Simulation summary

model SiOCH: methylated a-SiO2, 2.8 Si-CH3 nm⁻², 1.4 OH nm⁻², reaction C3H9Si* + NH3 → C3H11NSi + H* at a full inhibitor layer of (dimethylamino)trimethylsilane (bound by SiMe3(NMe2) + H* → SiC3H9* + C2H7N; 0.7 per nm²), 1.45 nm² cell, gas at 10 Pa
functional: transition-state theory on HSE06-D3(BJ)//r2SCAN+rVV10
remark: r2SCAN+rVV10 missed its lab check on layers' densities and losses; one patch of a glass that a learned potential made; the slab may have a lower form
log10(r_net / s⁻¹) per site at 150 °C, competing reactions neglected: -14.0
log10(r_net / s⁻¹) per site at 250 °C, competing reactions neglected: -11.2
log10(r_net / s⁻¹) per site at 350 °C, competing reactions neglected: -9.4
log10(r_net / s⁻¹) per site at 450 °C, competing reactions neglected: -8.0

clean Si(001)-2×1, band of the Si-H stretch of SiH bonded to two Si and Sn (one mode per cell) at the reacting site after the step SiH4(g) → SiH3* + H* (at the two atoms of one dimer (bare Si and bare Sn)), 2.4 nm² cell
functional: r2SCAN+rVV10
remark: the product may have lower forms
mean length of the bonds involved in the stretch: 1.492 Å
Cartesian interatomic force constant along the bond: 16.2 eV/Å²

gas-phase reaction MoO2Br2 + SiCl(OSiH3)3 → MoO(OSi(OSiH3)3)Br2Cl, second reactant: a molecular model of a chloride; surface modeled: silica
functional: transition-state theory with Eckart tunneling on r2SCAN-D4//ωB97X-D3(BJ)
remark: not checked against measurements; another of the model's groups binds in the highest saddle, which may lie too low
log10 rate constant (cm3 molecule-1 s-1, 100 °C, high-P limit): -28.5
log10 rate constant (cm3 molecule-1 s-1, 200 °C, high-P limit): -26.3
log10 rate constant (cm3 molecule-1 s-1, 300 °C, high-P limit): -24.8
log10 rate constant (cm3 molecule-1 s-1, 400 °C, high-P limit): -23.7

CHC/MoSi2(10-11) (hexagonal phase, Si termination)
functional: RPBE//rev-vdW-DF2
remark: the same calculation in rev-vdW-DF2 missed its lab check
formation energy (reference species: CH4(g), H2(g)): 3.09 eV

bare molybdenum(110), reaction MoO2Cl2 → MoO2Cl* + Cl* at a full inhibitor layer of butylphosphonic acid (bound by BuPO3H2 → PC4H10O3* + ½ H2; 5.9 per nm²), 1.54 nm² cell
functional: optB88-vdW//r2SCAN+rVV10
remark: not checked against measurements; from a constrained structure, not a true saddle; its electronic state is in doubt; the inhibitors move aside, over an unknown barrier
TS energy relative to separated reactants: 5.15 eV

4H-CSi, oxygen interstitial, 4H polytype, charge -2, C3v symmetry, atom: the defect's O, with 4 Si as neighbours
functional: r2SCAN
remark: further local modes may be missing
largest eigenvalue of the on-site force-constant matrix (all other atoms held fixed): 26.3 eV/Å²
middle eigenvalue of the on-site force-constant matrix with all other atoms held fixed: 23.0 eV/Å²
on-site force constant along the softest direction (all other atoms fixed): 22.8 eV/Å²

reaction Ru(C2H5)Cp(CO)* → RuCp(CO)* + C2H5* on Ru(0001)
functional: harmonic transition-state theory on RPBE//rev-vdW-DF2
log10 kf(200 °C) in s⁻¹: 9.6
log10 kf(300 °C) in s⁻¹: 10.2
log10 kf(400 °C) in s⁻¹: 10.7
lg(k_rev/s⁻¹) at 300 °C, site-normalised, unit coverages: 2.0

N-for-O substitution in amorphous In-Ga oxide with 2 In to every 1 Ga, at an O site originally bonded to Ga at 1.90 Å, In at 2.03 Å, In at 2.18 Å
functional: DD-PBE0
remark: a learned potential made the glass; not checked against measurements, and a related check on crystals missed; a single hole may be bound too weakly; one site in one model
correlation energy U including structural relaxation: 0.13 eV

amorphous 1:4:1 indium-gallium-zinc oxide, O atom (neighbours Ga at 1.94 Å (which has 4 O), Ga at 1.95 Å (4 O), Ga at 2.06 Å (5 O), Zn at 2.31 Å (5 O)), defect-free, quenched sample 1
functional: r2SCAN ΔSCF
remark: not checked against measurements; a learned potential made the glass
O 1s chemical shift in binding energy, referenced to the average of all O sites in the defect-free film: 1.09 eV

reaction Rh(CH2CHCCH2)(Cp)* → Rh(Cp)* + CH2CHCCH2* on Rh(211)
functional: rev-vdW-DF2
remark: this method missed its lab check
intrinsic activation energy of the surface step, from the adsorbed reactant: 0.06 eV

wurtzite GaN (P63mc), Sn on Ga's site next to a vacancy of Ga, net spin 2 μB at charge 0 and 1 μB at charge -1
functional: DD-r2SCAN + one-dimensional multiphonon theory with HSE06 coupling
remark: from an extrapolated curve; other routes probably dominate; such values missed their lab check badly, and real capture can be far faster
σn (direct multiphonon, 300 K, q = 0): 1.2e-23 cm²
hole trapping cross-section at 300 K, direct multiphonon mechanism, trap charge -1 before capture: 2.4e-19 cm²

gas-phase dissociative ionization e⁻ + FeCpCl(CO) → FeCl(CO)⁺ + Cp + 2 e⁻
functional: B2GP-PLYP-D3(BJ)//ωB97X-D3(BJ)
remark: not checked against measurements; a ground state's spin is unsure
thermochemical onset at 0 K: 10.63 eV